Computed values

Sr2InS4 in P-1 | r2SCAN+rVV10 | bulk modulus B0: 41 GPa
La3BN3 in P4/mmm | r²SCAN | E_form: -1.33 eV per atom